DFT results

With LAK + Boltzmann transport with a constant relaxation time, we obtain for hcp Pb in P6$_{3}$/mmc (after r2SCAN structural relaxation) (remark: the same calculation in r2SCAN missed its lab check on Hall coefficients for a constant mean free path; a component's sign depends on the scattering that is assumed) a weak-field ordinary Hall coefficient at 295 K with the magnetic field along the a axis of -0.090 ×10⁻¹⁰ m³/C, a low-field ordinary Hall coefficient R$_{H}$ at 295 K for B ∥ c of 0.182 ×10⁻¹⁰ m³/C and an orientationally averaged weak-field ordinary Hall coefficient at 295 K of 0.000 ×10⁻¹⁰ m³/C.
Calculations on BaNi2Al9 in P6/mmm (r2SCAN structure) with r²SCAN + Boltzmann transport with a constant relaxation time (remark: this method missed its lab check on Hall coefficients for a constant mean free path; a component's sign depends on the scattering that is assumed) yield a weak-field ordinary Hall coefficient at 295 K with the magnetic field along the a axis of 5.34 ×10⁻¹⁰ m³/C, a low-field ordinary Hall coefficient R$_{H}$ at 295 K for B ∥ c of 3.80 ×10⁻¹⁰ m³/C and an orientationally averaged weak-field ordinary Hall coefficient at 295 K of 4.82 ×10⁻¹⁰ m³/C.
With r²SCAN + Boltzmann transport with a constant relaxation time, we obtain for Y3AlC3 in Pmma (r2SCAN structure, axes b < a < c) (remark: this method missed its lab check on Hall coefficients for a constant mean free path; without dispersion, so weakly bound layers or chains may lie too far apart; the mean Hall coefficient's sign depends on the scattering that is assumed; so anisotropic that a polycrystal's value can lie far from the mean) a weak-field ordinary Hall coefficient at 295 K with the magnetic field along the a axis of 0.504 ×10⁻¹⁰ m³/C, a low-field ordinary Hall constant at 295 K for a field applied along the b direction (positive if hole-like) of -4.93 ×10⁻¹⁰ m³/C, a low-field ordinary Hall coefficient R$_{H}$ at 295 K for B ∥ c of -0.070 ×10⁻¹⁰ m³/C and an orientationally averaged weak-field ordinary Hall coefficient at 295 K of -1.50 ×10⁻¹⁰ m³/C.
With HSE06 + Boltzmann transport with a constant mean free path, we obtain for hexagonal SrAlGe in P$\bar{6}$m2 (after r2SCAN structural relaxation) (remark: the same calculation in r2SCAN missed its lab check; the lattice has imaginary phonons at 295 K in one or more functionals; the mean Hall coefficient's sign depends on the scattering that is assumed) a weak-field ordinary Hall coefficient at 295 K with the magnetic field along the a axis of -0.620 ×10⁻¹⁰ m³/C, a low-field ordinary Hall coefficient R$_{H}$ at 295 K for B ∥ c of -2.67 ×10⁻¹⁰ m³/C and an orientationally averaged weak-field ordinary Hall coefficient at 295 K of -1.30 ×10⁻¹⁰ m³/C.
Calculations on orthorhombic Lu$_{5}$Au$_{2}$Te$_{2}$ in Cmce (r2SCAN-optimized geometry with lattice parameters b < c < a) with PBEsol + Boltzmann transport with a constant relaxation time (remark: the same calculation in r2SCAN missed its lab check on Hall coefficients for a constant mean free path; without dispersion, so weakly bound layers or chains may lie too far apart; so anisotropic that a polycrystal's value can lie far from the mean) yield a weak-field ordinary Hall coefficient at 295 K with the magnetic field along the a axis of 8.70 ×10⁻¹⁰ m³/C, a low-field ordinary Hall constant at 295 K for a field applied along the b direction (positive if hole-like) of -4.39 ×10⁻¹⁰ m³/C, a low-field ordinary Hall coefficient R$_{H}$ at 295 K for B ∥ c of 9.37 ×10⁻¹⁰ m³/C and an orientationally averaged weak-field ordinary Hall coefficient at 295 K of 4.56 ×10⁻¹⁰ m³/C.
With LAK + Boltzmann transport with a constant mean free path, we obtain for orthorhombic LaIrIn$_{2}$ in Cmcm (geometry optimized at the r²SCAN level, axis convention a < c < b) (remark: the same calculation in r2SCAN missed its lab check; the mean Hall coefficient's sign depends on the scattering that is assumed) a weak-field ordinary Hall coefficient at 295 K with the magnetic field along the a axis of -5.76 ×10⁻¹⁰ m³/C, a low-field ordinary Hall constant at 295 K for a field applied along the b direction (positive if hole-like) of 0.970 ×10⁻¹⁰ m³/C, a low-field ordinary Hall coefficient R$_{H}$ at 295 K for B ∥ c of -2.11 ×10⁻¹⁰ m³/C and an orientationally averaged weak-field ordinary Hall coefficient at 295 K of -2.30 ×10⁻¹⁰ m³/C.
With LAK + Boltzmann transport with a constant mean free path, we obtain for tetragonal CaAg$_{2}$Ge$_{2}$ in I4/mmm (after r2SCAN structural relaxation) (remark: the same calculation in r2SCAN missed its lab check; the mean Hall coefficient's sign depends on the scattering that is assumed) a weak-field ordinary Hall coefficient at 295 K with the magnetic field along the a axis of 0.321 ×10⁻¹⁰ m³/C, a low-field ordinary Hall coefficient R$_{H}$ at 295 K for B ∥ c of -0.039 ×10⁻¹⁰ m³/C and an orientationally averaged weak-field ordinary Hall coefficient at 295 K of 0.201 ×10⁻¹⁰ m³/C.
Calculations on cubic LaH$_{2}$ (after r2SCAN structural relaxation) with r²SCAN + Boltzmann transport with a constant mean free path (remark: this method missed its lab check) yield a 295 K ordinary Hall coeff. (low field, − for electrons, + for holes) of -0.145 ×10⁻¹⁰ m³/C.
With HSE06 + Boltzmann transport with a constant relaxation time, we obtain for hexagonal LuAgPb in P$\bar{6}$2m (after r2SCAN structural relaxation) (remark: the same calculation in r2SCAN missed its lab check on Hall coefficients for a constant mean free path; so anisotropic that a polycrystal's value can lie far from the mean) a weak-field ordinary Hall coefficient at 295 K with the magnetic field along the a axis of -36.7 ×10⁻¹⁰ m³/C, a low-field ordinary Hall coefficient R$_{H}$ at 295 K for B ∥ c of 213 ×10⁻¹⁰ m³/C and an orientationally averaged weak-field ordinary Hall coefficient at 295 K of 46.5 ×10⁻¹⁰ m³/C.
Calculations on B2 ZrRu in Pm$\bar{3}$m with PBEsol + Boltzmann transport with electron-phonon scattering (remark: the same calculation in r2SCAN missed its lab check on Hall coefficients for a constant mean free path) yield a 295 K ordinary Hall coeff. (low field, − for electrons, + for holes) of 8.91 ×10⁻¹⁰ m³/C and a lattice-scattering-limited Hall mobility at 295 K of 140 cm²/Vs.
With PBEsol + Boltzmann transport with a constant relaxation time, we obtain for C14 Laves phase Na$_{2}$Ba in P6$_{3}$/mmc (after r2SCAN structural relaxation) (remark: the same calculation in r2SCAN missed its lab check on Hall coefficients for a constant mean free path; a lower, magnetic state may exist) a weak-field ordinary Hall coefficient at 295 K with the magnetic field along the a axis of -9.23 ×10⁻¹⁰ m³/C, a low-field ordinary Hall coefficient R$_{H}$ at 295 K for B ∥ c of -3.33 ×10⁻¹⁰ m³/C and an orientationally averaged weak-field ordinary Hall coefficient at 295 K of -7.26 ×10⁻¹⁰ m³/C.
Calculations on tetragonal LaAl$_{4}$ in I4/mmm (after r2SCAN structural relaxation) with PBEsol + Boltzmann transport with a constant mean free path (remark: the same calculation in r2SCAN missed its lab check) yield a weak-field ordinary Hall coefficient at 295 K with the magnetic field along the a axis of 2.09 ×10⁻¹⁰ m³/C, a low-field ordinary Hall coefficient R$_{H}$ at 295 K for B ∥ c of 3.62 ×10⁻¹⁰ m³/C and an orientationally averaged weak-field ordinary Hall coefficient at 295 K of 2.60 ×10⁻¹⁰ m³/C.